europium borohydride [Pbcn] by DFT-HSE06 -> theoretical energy band gap 3.6 eV